HSE06 (relaxed in HSE06) + transition-state theory with r2SCAN prefactors run on interstitial H in amorphous In-Hf-O with an In/Hf atomic ratio of 5/1, 155-atom sample no. 2 (remark: a learned potential made the glass; the activation energy is too high, to judge by measurements on In-Ga-Zn oxides) finished: activation energy of the defect's diffusivity at charge +1, 100 to 400 °C = 1.13 eV, lg(D0 / cm² s⁻¹), charge state +1, Arrhenius fit over 100–400 °C = -1.5
HISS + transition-state theory with r2SCAN prefactors run on interstitial H in amorphous Ga-Zn-O with an Ga/Zn atomic ratio of 2/1, 168-atom sample no. 7 (remark: a learned potential made the glass; the activation energy is too high, to judge by measurements) finished: activation energy of the defect's diffusivity at charge +1, 100 to 400 °C = 1.04 eV, lg(D0 / cm² s⁻¹), charge state +1, Arrhenius fit over 100–400 °C = -2.6
r2SCAN + transition-state theory run on H at an interstitial site in amorphous In-Ga-Sn oxide (In:Ga:Sn = 4:1:1 at. ratio), 155-atom sample no. 5 (remark: a learned potential made the glass; the activation energy is too high, to judge by measurements on In-Ga-Zn oxides) finished: activation energy of the defect's diffusivity at charge +1, 100 to 400 °C = 1.42 eV, lg(D0 / cm² s⁻¹), charge state +1, Arrhenius fit over 100–400 °C = -1.1
DD-PBE0 + transition-state theory with r2SCAN prefactors run on interstitial H in amorphous In-Sn oxide (In:Sn = 9:1), 153-atom sample no. 2 (remark: a learned potential made the glass; the activation energy is too high, to judge by measurements on In-Ga-Zn oxides) finished: activation energy of the defect's diffusivity at charge +1, 100 to 400 °C = 1.06 eV, lg(D0 / cm² s⁻¹), charge state +1, Arrhenius fit over 100–400 °C = -1.7
HSE06 + transition-state theory with r2SCAN prefactors run on interstitial H in amorphous In-Ga-Zn oxide (In:Ga:Zn = 1:2:1), 171-atom sample no. 6 (remark: a learned potential made the glass; the activation energy is too high, to judge by measurements) finished: activation energy of the defect's diffusivity at charge +1, 100 to 400 °C = 0.84 eV, lg(D0 / cm² s⁻¹), charge state +1, Arrhenius fit over 100–400 °C = -2.6
HSE06 (relaxed in HSE06) + transition-state theory with r2SCAN prefactors run on interstitial H in amorphous In-Zn-O with an In/Zn atomic ratio of 1/2, 156-atom sample no. 7 (remark: a learned potential made the glass; the activation energy is too high, to judge by measurements; corrected for the glass's own relaxation) finished: activation energy of the defect's diffusivity at charge +1, 100 to 400 °C = 1.04 eV, lg(D0 / cm² s⁻¹), charge state +1, Arrhenius fit over 100–400 °C = -1.5